DFT results

Task: estimate the r2SCAN result for C migration by the interstitial mechanism in RuAl (Pm-3m) (at the highest saddle for diffusion in three dimensions, C next to 2 Ru and 2 Al).
Answer: shortest C-Ru distance 1.82 Å, shortest C-Al distance 2.04 Å, distance of C from the nearest ideal Ru site 1.58 Å and length of C's hop 1.49 Å

Task: estimate the one-shot HSE06 on r2SCAN+rVV10 orbitals and geometries result for a free-standing (100) film of 7 cation layers cut from body-centred tetragonal (P42/mnm) AlN (clean slab, indexed to a 5.3 × 5.3 × 3.1 Å bulk cell) (remark: not checked against measurements; the k-mesh can miss a band edge).
Answer: electron affinity (from the bulk band edge, mean of both faces) 1.57 eV

Q: What does rev-vdW-DF2 give for Cu_5 on Si(111):CH3, one CH3 per outermost Si atom (not reacted with the substrate) (remark: the same calculation in r2SCAN+rVV10 missed its lab check; may include a change of the surface itself; the flat form may be barely stable, or a saddle)?
A: The energy of the heaped or upright form less the flat-lying form is -0.11 eV.

Task: estimate the r2SCAN+rVV10 result for the band of the Si-O stretch of OH bonded to Si (mixed with the motion of the slab's own bonds; one mode per cell) at the reacting site after the step O-Hf(C5H5)(NMe2)2* → O-HfH(C5H5)(NMe2)* + MeN=CH2 (earlier: HfCp(NMe2)3 binds at O-H and loses NMe2 as HNMe2) on Q³ α-cristobalite SiO2(101) surface (4.9 SiOH nm⁻²) (1.6 nm² per periodic cell) (remark: the product may have lower forms).
Answer: mean length of the stretching bonds 1.628 Å, Cartesian force constant between the bond's two atoms (along the bond) 26.2 eV/Å² and share of the named motion in the band 70 %

Q: What does LAK on r2SCAN geometries give for an O atom (bonded to 3 Ga; 3.08 Å from the defect) at an O vacancy (charge 0; the missing O was bonded to 3 Ga; nearest metals Ga at 1.3 Å, Ga at 1.7 Å, Ga at 2.4 Å, Ga at 3.3 Å and Ga at 3.7 Å) in amorphous form of Ga2O3 (remark: such values missed their lab check; a learned potential made the glass)?
A: The quadrupole coupling C_Q of ¹⁷O is 5.99 MHz.

Task: estimate the r2SCAN+rVV10 result for a free-standing (112) slab of tetragonal (P42/nmc) ZrO2 with 8 cation layers (Miller indices based on a 3.6 × 3.6 × 5.2 Å unit cell, relaxed in-plane lattice constants, areas taken before relaxation, unpassivated) (remark: not checked against measurements; the film left that phase as it relaxed, and what it became depends on the search).
Answer: mean cation Bader charge in cation layer 1 (counted from the surface, mean of both faces) 2.62 e, mean cation Bader charge in cation layer 2 (counted from the surface, mean of both faces) 2.66 e, mean cation Bader charge in cation layer 3 (counted from the surface, mean of both faces) 2.68 e and mean cation Bader charge in cation layer 4 (counted from the surface, mean of both faces) 2.67 e

Q: What does LC-ωPBE-D3(BJ)/SMD//B3LYP-D4 with no outer waters give for the aqueous conversion of [Zn(HPO4)(H2O)5] (octahedral, singlet, ligand bound by 1 phosphoryl O, protonated at phosphoryl O) to [Zn(HPO4)(H2O)3] (tetrahedral, singlet, ligand bound by 1 phosphoryl O, protonated at phosphoryl O) (balanced by liquid water; ligand, in any protonation state: phosphate) (remark: not checked against measurements)?
A: The standard Gibbs energy change at 25 °C is 10.0 kJ/mol.

Q: What does r2SCAN-D4/SMD//B3LYP-D4 give for HF2⁻-mediated Si–Ge bond scission in the SiGe model cluster SiH2(OH)-Ge(GeH3)3 in water (1 M etchant, 3 more waters treated explicitly, associative channel) (remark: this method missed its lab check)?
A: The Gibbs energy of the reactant complex relative to the separated reactants (25 °C) is 15.6 kJ/mol, the Gibbs energy of the first transition state relative to the separated reactants (Si-F forms and 2 H transfers, 25 °C) is 46.1 kJ/mol, the Gibbs energy of the first intermediate relative to the separated reactants (adduct, 25 °C) is 32.4 kJ/mol, the Gibbs energy of the second intermediate relative to the separated reactants (with the bond broken and a new group on the center, 25 °C) is 3.9 kJ/mol, the Gibbs energy of the third transition state relative to the separated reactants (H transfer, 25 °C) is 2.8 kJ/mol and the Gibbs energy of the product complex relative to the separated reactants (25 °C) is -72.8 kJ/mol.

Task: estimate the DD-PBE0 on HSE06 geometries result for Hf-site Na in monoclinic HfO2 (P21/c, #14) (defect charge -2, electron spin 1/2, point symmetry ~C1) (remark: this charge is never the stable one).
Answer: net spin on all the Hf atoms -0.02 electrons, net spin on all the Na atoms 0.01 electrons and net spin on all the O atoms 1.01 electrons

Task: estimate the optB88-vdW//rev-vdW-DF2 result for the reaction Ru(PhEt)(chd)* → Ru(cyclo[CH2CHCHCHCHCH])(PhEt)* + H* on Ru(0001) precovered with 0.6 PhEt per nm² (1.59 nm² cell, PhEt: ethylbenzene, chd: 1,3-cyclohexadiene) (remark: the same calculation in rev-vdW-DF2 missed its lab check on clean surfaces' barriers).
Answer: activation barrier from the adsorbed reactant 0.89 eV and energy of the transition state less that on the clean surface, both relative to the gas 0.09 eV

Task: estimate the rev-vdW-DF2 result for free-standing 1T-ZrS2 monolayer with Cr at the Zr site (remark: such values missed their lab check).
Answer: transition level above valence band (+2/+1) -0.23 eV, transition level below conduction band (+2/+1) 1.37 eV, transition level relative to the vacuum level (+2/+1) -6.83 eV, transition level above valence band (+1/-1) -0.03 eV, transition level below conduction band (+1/-1) 1.17 eV and transition level relative to the vacuum level (+1/-1) -6.63 eV

Q: What does HSE06 give for As on C's site in Si2CN4 (Aea2) (remark: this charge state isn't settled)?
A: The distance from the As atom to its nearest neighbour, N (charge +1) is 1.64 Å, the displacement of the As atom from the lattice site (charge +1) is 0.65 Å, the distance from the As atom to its nearest neighbour, N (charge 0) is 1.67 Å, the displacement of the As atom from the lattice site (charge 0) is 0.70 Å, the distance from the As atom to its nearest neighbour, N (charge -1) is 1.71 Å and the displacement of the As atom from the lattice site (charge -1) is 0.79 Å.

Task: estimate the LAK on r2SCAN geometries result for a Ga atom (bonded to 4 O; 3.00 Å from the defect) at an O vacancy (charge +2; the missing O was bonded to 1 Ga and 2 Zn; nearest metals Ga at 2.0 Å, Ga at 3.0 Å, Zn at 3.0 Å, Zn at 3.0 Å and Ga at 3.1 Å) in amorphous InGaZnO4 quenched at 270 K/ps (remark: such values missed their lab check; a learned potential made the glass; includes a lasting rearrangement of the glass).
Answer: quadrupole coupling C_Q of ⁷¹Ga 16.7 MHz

Task: estimate the r2SCAN result for an N vacancy close to the Si3N4/GaN interface for the two polar orientations of GaN (4.0 Å inside the a-Si3N4 layer, measured from interface 2 with the N-face (000-1) of GaN, site bonded to 3 Si atoms, with the Fermi level at the GaN VBM and the N2 molecule as the chemical-potential reference) (remark: one site in one model; the defect moves or rebonds away from this site; not checked against measurements).
Answer: formation energy (charge -1) 4.86 eV

Task: estimate the r2SCAN result for Ti on C's site in 4H-SiC (P63mc) (on the 2b site with 4 Si neighbours at a mean 1.88 Å) (remark: the spin is unsure).
Answer: unpaired electrons (charge +3) 1, unpaired electrons (charge +2) 0.0, unpaired electrons (charge +1) 1, unpaired electrons (charge -1) 1, local moment on the Ti atom (charge +3, in its PAW sphere) 0.47 μB and local moment on the Ti atom (charge +1, in its PAW sphere) 0.60 μB

Task: estimate the PBEsol result for a single Cu adatom at a B-type step on Cu(111) with Ru in every other edge site (remark: the same calculation in r2SCAN+rVV10 missed its lab check on metal adatoms; the added element's arrangement is assumed).
Answer: adsorption energy at the step's foot, from the free atom (negative if bound) -3.950 eV

Q: What does rev-vdW-DF2 give for the band of the antisymmetric Si-H stretch of SiH2 bonded to two Si (one mode per cell) at the reacting site after the step Si2H6(g) → Si2H5* + H* (at the two atoms of one dimer (bare Si and bare Si)) on clean Si0.25Ge0.75(001)-2×1 (2.5 nm² per periodic cell) (remark: not checked against measurements; the product may have lower forms)?
A: The infrared intensity (per cell, field normal to the surface) is 0.2 km/mol.

Q: What does r2SCAN give for S at an interstitial site in bixbyite In2O3 (in the lowest-lying minimum on its diffusion path) (remark: a rival form or path lies close; not checked against measurements)?
A: The lowest principal value of the elastic dipole (positive if it expands the crystal) (charge +2, Fermi level at the valence band top) is 14.0 eV, the middle principal value of the elastic dipole (positive if it expands the crystal) (charge +2, Fermi level at the valence band top) is 22.8 eV and the highest principal value of the elastic dipole (positive if it expands the crystal) (charge +2, Fermi level at the valence band top) is 27.8 eV.

Task: estimate the r2SCAN+rVV10 result for wurtzite AlN with Gd on 16.7% of the cation sites ((0001) film at -1% biaxial strain, one quasi-random Al40Gd8N48 cell) (remark: not checked against measurements).
Answer: longitudinal sound speed along c at open circuit 8.60 km/s

Q: What does RPBE//rev-vdW-DF2 give for the reaction of adsorbed Zn(C2H5) with adsorbed RhCl(CO)2 to form adsorbed Zn(C2H5)Cl and Rh(CO)2 on Rh(111) (remark: no saddle was found on the path; a reactant or product has no intact minimum)?
A: The energy of the proposed path's top above the separately adsorbed reactants is 0.34 eV.

Q: What does ωB97M-V/SMD//B3LYP-D4 with 12 explicit outer waters give for aqueous [WO2F(OH)(H2O)2] (octahedral, singlet)?
A: The total intrinsic atomic orbital charge on the outer waters is 0.12 e.

Task: estimate the DD-PBE0 on HSE06 geometries result for O at an interstitial site in β-Si3N4 (charge +1, spin 1/2, about C1 symmetry, nucleus: N with 3 Si at 1.71 to 1.75 Å, 2.7 Å from the atom with the most spin).
Answer: isotropic ¹⁴N hyperfine coupling a 5.26 MHz, axial ¹⁴N hyperfine coupling b (A∥ = a + 2b) 2.13 MHz, quadrupole coupling eQVzz/h of ¹⁴N -2.22 MHz and net spin on the atom (in its Voronoi cell) 0.036 electrons

Task: estimate the HSE06 on r2SCAN geometries result for an In atom (bonded to 5 O; 3.97 Å from the defect) at interstitial H (charge -1; as a hydroxyl; nearest metals In at 2.4 Å, In at 2.5 Å, In at 2.6 Å, In at 2.7 Å and In at 2.9 Å) in amorphous 10:1:1 indium-gallium-zinc oxide (remark: such values missed their lab check, which had only other elements; a learned potential made the glass; the structure isn't a minimum in HSE06; it may ionize in a larger cell; metals trap two of the electrons, and in HSE06 such forms are almost never as stable as charge +1; includes a lasting rearrangement of the glass).
Answer: quadrupole coupling C_Q of ¹¹⁵In -162 MHz

Task: estimate the r2SCAN+rVV10 result for the initially bare rutile TiO2(110) surface at HBr coverage of 0.9 nm⁻² (1.15 nm² slab cell) (remark: sensitive to the slab's thickness).
Answer: highest occupied level of the slab's upper half (relative to vacuum) -7.65 eV and lowest unoccupied level of the slab's upper half (relative to vacuum) -5.38 eV